Formula & System & Functional & Remark & log10(k$_{1}$/s⁻¹), forward step, T = 200 °C & log10(k$_{1}$/s⁻¹), forward step, T = 300 °C & log10(k$_{1}$/s⁻¹), forward step, T = 400 °C \\
\hline
reaction Ru(PhEt)(chd)* → Ru(chd)* + PhEt* on Ru(0001) precovered with 5.0 H per nm² & 1.59 nm² cell, PhEt: ethylbenzene, chd: 1,3-cyclohexadiene & harmonic transition-state theory on r2SCAN+rVV10//rev-vdW-DF2 & the same calculation in rev-vdW-DF2 missed its lab check on clean surfaces' barriers; the search may have missed a lower arrangement of the layer; the path may rise further; only an estimate, as no saddle converged; may be too fast, as any rise to the separated fragments isn't counted & 2.6 & 4.3 & 5.5 \\